Calculated properties

At the RPBE level, LiCu2Si [Fm-3m] (remark: not checked against measurements) shows a (ħω_p)² of 55.4 eV².

At the RPBE level, Heusler LiRhGa2 (remark: not checked against measurements) shows a (ħω_p)² of 50.6 eV².